When the (0 0 1) facet of SrSc3InO2 (strontium scandium indium oxide) (space group P4/nmm, #129) is calculated with r²SCAN, the work function is 2.26 eV.

We ran r²SCAN on WGeSi (1 0 1) (space group P4/nmm, #129) and found that its work function is 5.00 eV.

When the (110) surface of Sc4RuBr6 (space group Pbam) is calculated with r²SCAN+rVV10, the work function is 4.23 eV.

When the (1 1 0) facet of NiAlGe (nickel aluminum germanide) (space group F-43m, #216) (NM calculation) is calculated with r²SCAN, the work function is 4.73 eV.

We ran r²SCAN on the (0 1 0) facet of Co7Ge2 (cobalt germanide) (space group P2_1/m, #11) and found that its work function is 4.82 eV.

We ran r²SCAN on the (001) surface of TaReC (space group P4/nmm) and found that its work function is 3.43 eV.

We ran r²SCAN on Co2Ge3Te (1 0 0) (space group P2_1/c, #14) and found that its work function is 4.89 eV.

We ran r²SCAN on the (01-12) facet of Pt3Ga2Si4 (platinum gallium silicide) (space group P-3m1, #164) and found that its work function is 4.83 eV.

When L12 Ni3Si (1 1 1) (NM calculation) is calculated with r²SCAN, the work function is 5.08 eV.

We ran r²SCAN on the (0 2 1) facet of LuPa3N4 (lutetium protactinium nitride) (space group Cmmm, #65) and found that its work function is 2.30 eV.

When the (110) surface of YSn4 (space group I4/m) is calculated with r²SCAN, the work function is 4.36 eV.

We ran r²SCAN on the (103) surface of V2Ru (space group I4/mmm) and found that its work function is 4.67 eV.

When the (1 0 0) facet of ZrSn2 intermetallic (space group Fddd, #70) is calculated with r²SCAN, the work function is 4.42 eV.

We ran r²SCAN on the (100) surface of Hf3Re2N (space group P4132) and found that its work function is 3.69 eV.

We ran r²SCAN on the (2 0 1) facet of Ti2TcFe intermetallic (space group P4/mmm, #123) and found that its work function is 3.80 eV.

We ran r²SCAN on the (118) surface of Sc2NiAl4Ge2 (space group I4/mmm) (no spin) and found that its work function is 3.94 eV.

When Ba4ScHfTa2O12 (11-26) (space group R-3m, #166) is calculated with r²SCAN, the work function is 2.05 eV.

We ran r²SCAN on the (2 0 -1) facet of La4Pt9Ga24 intermetallic (space group C2/m, #12) and found that its work function is 3.65 eV.

We ran r²SCAN on the (01-13) surface of NaNb3N4 (space group P-3m1) and found that its work function is 3.39 eV.

We ran GGA-PBEsol on the (1 0 0) facet of TiTa3Si2 (titanium tantalum silicide) (space group Cmmm, #65) and found that its work function is 4.59 eV.

When the (01-12) facet of Al2Hf5N3 (aluminum hafnium nitride) (space group R-3m, #166) is calculated with r²SCAN, the work function is 3.52 eV.

We ran r²SCAN on the (210) surface of ScCo2Si (space group Fm-3m) and found that its work function is 3.72 eV.

When the (121) surface of TlPd2O4 (space group I41/a) is calculated with r²SCAN, the work function is 5.53 eV.

When the (21-30) facet of Y3SnN (yttrium tin nitride) (space group P6_3/mmc, #194) is calculated with r²SCAN, the work function is 3.55 eV.

When the (0001) surface of RbY2Te3 (space group P63/mmc) is calculated with r²SCAN+rVV10, the work function is 1.83 eV.

When the (0001) facet of NiAlTe2 (nickel aluminum telluride) (space group P-3m1, #164) (NM calculation) is calculated with r²SCAN+rVV10, the work function is 3.57 eV.

When ordered Sn0.2Ge0.8 (3 2 1) (space group I4_1/a, #88) is calculated with r²SCAN+rVV10, the work function is 4.49 eV.

When the (2 0 1) facet of Lu2InSi2 (lutetium indium silicide) (space group P4/mbm, #127) is calculated with r²SCAN, the work function is 4.03 eV.

We ran r²SCAN on the (1 1 0) facet of FeGe (iron germanide) (space group P4/mmm, #123) and found that its work function is 4.34 eV.

We ran r²SCAN on the (201) surface of ThU3C4 (space group Cmmm) and found that its work function is 2.48 eV.

We ran r²SCAN on the (101) surface of LaNiPdP2 (space group P4/nmm) (no spin) and found that its work function is 2.89 eV.

When the (01-15) facet of CoGaSn intermetallic (space group R-3m, #166) (NM calculation) is calculated with r²SCAN, the work function is 4.52 eV.